DFT results

We ran HSE on an In monovacancy next to Al incorporated on the Zn sublattice in monoclinic IGZO (InGaZnO4) (space group #10) (with an ordered cation distribution, In sublattice site surrounded by 6 O at 2.19 Å on average, net spin moment 1 μB when the charge is +1 and 2 μB when it is 0, in a metastable geometry when it is +1) (remark: the same atoms are lower as another defect; may be a broken-symmetry spin state; one charge is never the lowest (negative U); the spin is unsure; such energies were too low in their lab check) and found that its vertical emission energy if radiative (electron capture at charge +1) is 1.28 eV and its vertical photoionization energy (hole release from charge +1) is 1.74 eV. We ran HSE06 ΔSCF on an Al atom (bonded to 4 O at 1.76 to 1.86 Å; 2.1 Å from the defect's centre; 2.2 Å into the amorphous Al2O3 from the interface at the Ga face (0001) of GaN) at an O vacancy with added 2 H (charge +2; 0.9 Å into the amorphous Al2O3 from the interface at the Ga face (0001) of GaN) in a stack of Al2O3 layer on the (0001) surface of GaN (remark: atoms' shifts narrowly missed their lab check; one small model of the interface; the glass has partly ordered; the frozen core made Al's shifts 12% off in test molecules) and found that its core-level Al 2p binding-energy shift (relative to the same atom without the defect) is 1.54 eV. We ran transition-state theory on RPBE//r2SCAN+rVV10 on the etch step CH3Cl(g) → CH3 (on 1 Ru) + Cl (on 1 Ru) (CH3Cl breaking its C-Cl bond) on bare RuO2(110) (1.18 nm² cell) (remark: not checked against measurements; its electronic state is in doubt; r2SCAN+rVV10's magnetism here may be an artefact) and found that its log10 of the rate of crossing the barrier in s⁻¹ (from the gas at 1 Torr, per free site, 250 °C) is -11.6, its log10 of the rate of crossing the barrier in s⁻¹ (from the gas at 1 Torr, per free site, 600 °C) is -6.4 and its log10 of the rate constant of crossing the barrier in s⁻¹ (from the adsorbed state, 25 °C) is -11.3. When the oxidative addition reaction Ru(CO)3 + CH3CH2I → Ru(C2H5)I(CO)3 in the gas phase is calculated with ωB97X-D3(BJ), the C-I distance (broken bond, in the product) is 3.35 Å, the C-I Mayer bond order (broken bond, in the product) is 0.00 and the Ru-C Mayer bond order (new bond in the product) is 0.81. We ran harmonic transition-state theory on r2SCAN+rVV10//rev-vdW-DF2 on the reaction Ru(cyclo[CCHCHCHCH])(Cp)* → Ru(Cp)* + cyclo[CCHCHCHCH]* on Ru(10-11) (remark: the same calculation in rev-vdW-DF2 missed its lab check on barriers; an adsorbate's ring lies on the surface, and has nearly left its metal) and found that its log10 of the forward rate constant in s⁻¹ (200 °C) is 6.6, its log10 of the forward rate constant in s⁻¹ (300 °C) is 7.7 and its log10 of the forward rate constant in s⁻¹ (400 °C) is 8.4. We ran optB88-vdW//rev-vdW-DF2 on CH3C(O)CHCCCH on the (100) surface of rhodium (remark: the same calculation in rev-vdW-DF2 missed its lab check) and found that its formation energy (against CH4(g), H2O(g) and H2(g)) is 5.54 eV. We ran r2SCAN+rVV10 on HBr adsorbed on zinc-blende ZnS(110), with one H2S for each top Zn, a third of them split into SH and H (coverage 0.82 per nm², intact) (remark: at best metastable, as a reacted form is lower in r2SCAN+rVV10) and found that its net Bader charge on the adsorbate is -0.11 e and its vacuum level shift on adsorption is 0.24 eV. When Si incorporated on the B sublattice next to C incorporated on the B sublattice in zincblende boron nitride (global-minimum configuration found for each charge state) is calculated with DD-r2SCAN (remark: the pair may not be bound; not checked against measurements), the relaxation volume (charge +2, Fermi level at the valence band top) is 5.9 Å³, the relaxation volume (charge +2, Fermi level at the conduction band bottom) is 7.1 Å³, the slope of the formation energy with tensile biaxial strain in the (001) plane (charge +2, Fermi level at the valence band top, minimum over orientations) is -246 meV/%, the slope of the formation energy with tensile biaxial strain in the (001) plane (charge +2, Fermi level at the valence band top, maximum over orientations) is -230 meV/%, the slope of the formation energy with tensile strain under uniaxial stress along [110] (charge +2, Fermi level at the valence band top, minimum over orientations) is -127 meV/% and the slope of the formation energy with tensile strain under uniaxial stress along [110] (charge +2, Fermi level at the valence band top, maximum over orientations) is -113 meV/%. We ran ωB97X-D3(BJ) on gaseous Sb(tBu)Cl2 (name: (tert-butyl)dichloroantimony) and found that its Sb-C distance (center to ligand) is 2.154 Å, its Sb-Cl distance (center to ligand) is 2.339 Å, its C-Sb-Cl angle is 96 degrees and its Cl-Sb-Cl angle is 98 degrees. When Co(i) diffusion in cubic zirconium carbide (ZrC) (space group #225) is calculated with optB86b-vdW on r2SCAN geometries (remark: not checked against measurements), the migration barrier (in all three dimensions) is 0.58 eV and the solution energy at the highest saddle (against bulk Co) is 5.72 eV. We ran r²SCAN on Si_i point defect near the SiO2-on-Si3N4 interface (2.3 Å into amorphous Si3N4 from interface 1, bonded to 2 N at charge +2 and to 1 N + 3 Si at charge -2) (remark: one site in one model; shallow levels aren't counted; includes a wider rearrangement of the stack; its rebonding leaves an atom further out short of a bond; the defect moves or rebonds away from this site) and found that its stable charge with the Fermi level at the VBM of amorphous Si3N4 is 2 e and its stable charge with the Fermi level at the CBM of amorphous Si3N4 is -2 e. We ran r2SCAN+rVV10 on Sc incorporated on the Sb sublattice in monoclinic BiSbTe3 (space group #10) (atomically ordered alloy) and found that its Bader charge of the Sc atom (defect charge 0) is 1.68 e.